{"compound": "Ba5 O2 Sb2", "space_group": "C2/m", "method": "HSE", "mean distance from Sb to its 8 nearest neighbours [Å]": 3.652}